Calculated properties

Task: estimate the ωB97M-V//ωB97X-D3(BJ) result for gaseous SO2F2 (name: sulfuryl fluoride).
Answer: EA_ad 1.24 eV

Q: What does B2GP-PLYP-D3(BJ)//ωB97X-D3(BJ) give for gaseous SiEtCl3 (name: trichloro(ethyl)silane)?
A: The EA_ad is 0.24 eV.

Q: What does ωB97M-V//ωB97X-D3(BJ) give for gaseous iPr (name: isopropyl radical) (remark: more diffuse functions might bind the anion more; the ion is at best metastable)?
A: The EA_ad is -0.29 eV.

Task: estimate the ωB97M-V//ωB97X-D3(BJ) result for gaseous SnH2(SMe) (name: dihydrido(methanethiolato)tin) (remark: not checked against measurements).
Answer: EA_ad 2.25 eV